Simulation summary

| Compound | Space group | Method | Remark | Formation energy referenced to the Fd-3m phases of Ni2SiO4 and Ni2SnO4 [meV per atom] |
|---|---|---|---|---|
| ordered Ni2Sn0.5Si0.5O4 | No. 216 | r2SCAN0 | doubtful: it includes the strain energy of another functional's geometry | 24.45 |